Simulation summary

| crystal | symmetry | theory | volume [Å³ per atom] |
|---|---|---|---|
| Al2As6GaIn5Sb2 | Pm | PET-MAD-S 1.6 (machine-learned potential) | 27.7 |